DFT results

r2SCAN on r2SCAN+rVV10 geometries run on pristine Co(0001), surface Co atom (bonded to 9 Co, and to N of the adsorbate; 0.2 Å above the adsorbate-free surface's top heavy atom) beside intact adsorbed 1,2,4-triazole, coverage 1.19 per nm² finished: atoms-in-molecules (AIM) charge on Co in the ground state = 0.15 e, atoms-in-molecules (AIM) charge on Co with the core vacancy present and its charge counted = 0.05 e, local spin magnetic moment on Co in the ground state = 1.76 μ_B, spin magnetic moment localised on the cobalt site with the core-level vacancy present = 0.53 μ_B